HSE06 on r²SCAN geometries gives Ge on Sb's site at the Ga core of the 90° Shockley partial in GaSb (F-43m) (Burgers vector 1/6⟨112⟩, line along ⟨110⟩, glide plane (111), core structure: glide set, with the double-period reconstruction, one defect per 17.3 Å of line) (remark: the same calculation in r2SCAN missed its lab check in Si; only the best place tried, as it's hardly bound or is repelled; includes the potential of a charged line, which depends on the cell; an electronic state is unsure) a defect–dislocation binding energy for q = -1, positive for attraction of -0.18 eV. HSE06 on r²SCAN geometries gives Si-site Mn at a full 60° dislocation in Si (Fd-3m) (Burgers vector 1/2⟨110⟩, line along ⟨110⟩, glide plane (111), core structure: glide set, with a 5/7 ring and its core atoms paired along the line, one defect per 15.4 Å of line) (remark: the same calculation in r2SCAN missed its lab check) a binding energy to the dislocation (positive = attractive) at a Fermi level 0.23 eV above the VBM of 1.62 eV and a binding energy to the dislocation (positive = attractive) at a Fermi level 0.73 eV above the VBM of 1.42 eV. HSE06 on r²SCAN geometries gives Ge_Si at the C-core 90° Shockley partial in the basal plane of CSi (P6_3mc) (4H polytype, Burgers vector 1/3⟨1-100⟩, line along ⟨11-20⟩, glide plane (0001), core structure: glide set, with the double-period reconstruction, one defect per 12.3 Å of line) (remark: the same calculation in r2SCAN missed its lab check in Si) a binding energy to the dislocation (positive = attractive) at a Fermi level 0.49 eV above the VBM of 0.28 eV and a binding energy to the dislocation (positive = attractive) at a Fermi level 2.91 eV above the VBM of 0.28 eV. r²SCAN on PBEsol geometries predicts that Cr on Ta's site at the 1/2⟨111⟩ screw dislocation in Ta (Im-3m) (Burgers vector 1/2⟨111⟩, line along ⟨111⟩, one defect per 8.5 Å of line) (remark: this method missed its lab check) has a dislocation binding energy E_b (E_b > 0 means attraction) of 0.03 eV. HSE06 on r²SCAN geometries predicts that V_As at the perfect screw dislocation core in AsGa (F-43m) (Burgers vector 1/2⟨110⟩, line along ⟨110⟩, core structure: glide set, reconstructed with a double period, one defect per 16.0 Å of line) (remark: the same calculation in r2SCAN missed its lab check in Si) has an E_b to the dislocation (E_b > 0 attractive), E_F at midgap, q_core = -1, q_bulk = +1 of 2.08 eV, a defect–dislocation binding energy for q = +1, positive for attraction of 1.78 eV, a defect–dislocation binding energy for q = -1, positive for attraction of 2.31 eV and a defect–dislocation binding energy for q = -3, positive for attraction of 2.32 eV. HSE06 on r²SCAN geometries predicts that Cu substituting for Al at the P core of a 30° Shockley partial in AlP (F-43m) (Burgers vector 1/6⟨112⟩, line along ⟨110⟩, glide plane (111), core structure: glide set, with its core atoms paired along the line, one defect per 15.5 Å of line) (remark: the same calculation in r2SCAN missed its lab check in Si; includes the potential of a charged line, which depends on the cell) has a defect–dislocation binding energy for q = -1, positive for attraction of 1.01 eV and a defect–dislocation binding energy for q = -2, positive for attraction of 0.81 eV. HSE06 on r²SCAN geometries predicts that interstitial Na at the Zn core of the 30° Shockley partial in ZnTe (F-43m) (Burgers vector 1/6⟨112⟩, line along ⟨110⟩, glide plane (111), core structure: glide set, unreconstructed, one defect per 17.3 Å of line) (remark: the same calculation in r2SCAN missed its lab check in Si; the core shifts or is rebuilt, so it depends on the defects' spacing; includes the potential of a charged line, which depends on the cell) has a binding energy to the dislocation (positive = attractive) at a Fermi level 0.5 eV above the VBM of -0.08 eV and a binding energy to the dislocation (positive = attractive) at a Fermi level 1.39 eV above the VBM of 0.71 eV. HSE06 on r²SCAN geometries predicts that interstitial Na at the 90° Shockley partial in Ge (Fd-3m) (Burgers vector 1/6⟨112⟩, line along ⟨110⟩, glide plane (111), core structure: glide set, with the double-period reconstruction, one defect per 16.1 Å of line) (remark: the same calculation in r2SCAN missed its lab check in Si; an electronic state is unsure) has a binding energy to the dislocation (positive = attractive) at a Fermi level 0.04 eV above the VBM of 1.04 eV and a binding energy to the dislocation (positive = attractive) at a Fermi level 0.61 eV above the VBM of 1.04 eV. r²SCAN gives Cu on Zn's site at the threading mixed (a+c) dislocation in ZnO (P63mc) (Burgers vector 1/3⟨11-23⟩, line along [0001], glide plane (1-100), lowest core structure found, one defect per 10.4 Å of line) (remark: this method missed its lab check in Si; may not be converged with the cell's size) a binding energy to the dislocation (positive = attractive) at a Fermi level 0.11 eV above the VBM of 0.98 eV and a binding energy to the dislocation (positive = attractive) at a Fermi level 1.19 eV above the VBM of 0.98 eV. r²SCAN predicts that substitutional Ge on the C site at the 30° Shockley partial dislocation in C (Fd-3m) (Burgers vector 1/6⟨112⟩, line along ⟨110⟩, glide plane (111), core structure: glide set, with its core atoms paired along the line, one defect per 10.1 Å of line) (remark: this method missed its lab check in Si) has a defect–dislocation binding energy for q = 0, positive for attraction of 2.10 eV. r²SCAN predicts that hydrogen interstitial at the Te-core 30-degree Shockley partial in CdTe (F-43m) (1/6⟨112⟩ Burgers vector, ⟨110⟩ line direction, (111) glide plane, lowest-energy core among those tried, defects 18.5 Å apart along the line) (remark: this method missed its lab check in Si; includes the potential of a charged line, which depends on the cell) has a defect–dislocation binding energy for q = +1, positive for attraction of 1.18 eV. dielectric-dependent r²SCAN hybrid on r²SCAN geometries gives C on P's site at the Ga core of the 30° Shockley partial in GaP (F-43m) (Burgers vector 1/6⟨112⟩, line along ⟨110⟩, glide plane (111), core structure: glide set, with its core atoms paired along the line, one defect per 15.4 Å of line) (remark: the same calculation in r2SCAN missed its lab check in Si; only the best place tried, as it's hardly bound or is repelled; includes the potential of a charged line, which depends on the cell) an E_b to the dislocation (E_b > 0 attractive), E_F at midgap, q_core = +1, q_bulk = -1 of -0.02 eV. RPBE on PBEsol geometries gives Pt replacing Mo at a ⟨100⟩ dislocation of edge character in Mo (Im-3m) (⟨100⟩(011) slip system, dislocation line along ⟨011⟩, one defect every 8.9 Å along the dislocation) (remark: the same calculation in r2SCAN missed its lab check in other metals) a dislocation binding energy E_b (E_b > 0 means attraction) of 1.33 eV. dielectric-dependent r²SCAN hybrid on r²SCAN geometries predicts that Ni_In substitutional defect in the In core of a pure-edge Lomer dislocation in InP (F-43m) (Burgers vector 1/2⟨110⟩, line along ⟨110⟩, glide plane (001), core structure: 5/7 ring, one defect per 16.7 Å of line) (remark: the same calculation in r2SCAN missed its lab check in Si; may be much too strong, as the cell's other dislocations add to the shear; includes the potential of a charged line, which depends on the cell; the crystal between the cell's cores is strongly sheared) has an E_b to the dislocation (E_b > 0 attractive), E_F at midgap, q_core = +1, q_bulk = -1 of 0.45 eV. RPBE on PBEsol geometries predicts that interstitial O at the 1/2⟨110⟩ 60° dislocation in Al (Fm-3m) (Burgers vector 1/2⟨110⟩, line along ⟨110⟩, glide plane (111), one defect per 8.5 Å of line) (remark: the same calculation in r2SCAN missed its lab check) has a dislocation binding energy E_b (E_b > 0 means attraction) of 0.15 eV.